Computed values

formula & space group & case & method & remark & result \\
\hline
Cu2HgSiSe4 & Pmn21 & iron substitutional on silicon, 1 out of 4 & r²SCAN & - & a 8.026 Å; cell parameter along the b axis 6.826 Å; cell length c 6.608 Å; mean dopant-site bond length (CN = 4) 2.374 Å; relative change in volume per atom 0.322 % \\
RuCoNi2Al4 & Pmm2 & - & PBEsol & - & V/N 12 Å^3/atom \\
Cu3N & Pm-3m & molybdenum substitutional on copper, 1 out of 24 & PBEsol+SOC & doubtful: the moment doesn't fit the electron count, so bands are partly filled on this k-mesh & total spin moment ms of the cell 1.196 Bohr magnetons; maximum local spin moment 0.887 Bohr magnetons; highest atom-resolved orbital moment mL in absolute value 0.150 Bohr magnetons \\
WAl5 & P6322 & lanthanum substitutional on tungsten, 1 out of 8 & OFR2 & - & density of states within about 0.4 eV of the Fermi energy 0.307 states/eV per atom \\
gray tin (Sn) & - & - & r2SCAN-L & - & density of states within about 0.4 eV of the Fermi energy 0.067 states/eV per atom \\
Cd5STe3Se & Pm & - & Stillinger-Weber (force field) & - & bulk modulus 48 GPa \\
InSiO3 & P-31m & (11-20) surface, 7.1 Å film & HSE06 & - & average distance from each atom to its closest neighbor 1.780 Å; slab thickness d between the centres of the outermost atoms 6.591 Å; shortest interatomic distance 1.621 Å \\
PdTl2Br4Cl2 & I4/mmm & - & PET-MAD-S 1.6 (machine-learned potential) & - & bulk modulus 18 GPa \\
ThCd2 & P6/mmm & (11-20) slab, 7.5 Å thick & HSE06 & - & calculated band gap 0.0 eV \\
Zr4NiSi4 & C2/m & neutral Si vacancy (9-fold site), 27-atom cell, from the pure elements & LDA & doubtful: it includes the strain energy of another functional's geometry & E_form 3.4 eV \\
ordered In0.25Al0.75As0.5Sb0.5 & Cmm2 & neutral arsenic-site vacancy, 32-atom supercell, referenced to the pure elements & SCAN+rVV10 & doubtful: it includes the strain energy of another functional's geometry & E_form 3.5 eV \\
Pd6Ag5Bi & Cmmm & (010) slab, 18.7 Å thick & r²SCAN & - & average distance from each atom to its closest neighbor 2.764 Å; slab thickness d between the centres of the outermost atoms 17.47 Å; shortest interatomic distance 2.705 Å \\
Pb2FeTaO6 & I4/m & (100) slab, 5.6 Å thick & r²SCAN & not the ground state & net magnetic moment μ 0.5 Bohr magnetons per atom \\
ordered Hf1.5Zr0.5WSi3C6 & P31m & - & r²SCAN & - & calculated band gap 0.0 eV \\
Cu5Pt3Ni6 & Cm & - & PET-OMat-S (machine-learned potential) & - & V/N 12 Å^3/atom \\
Si2Se & - & neutral selenium on the silicon site (next to 2 Se and 2 Si) in a sheet, supercell of 24 atoms, under selenium-rich conditions & LDA & doubtful: it includes the strain energy of another functional's geometry & E_form 1.5 eV \\